Computed values

Calculations on In4N2PAs (space group R3m) with MACE-MPA-0 (machine-learned potential) (remark: without LO-TO splitting) yield a top optical phonon of 496 cm⁻¹.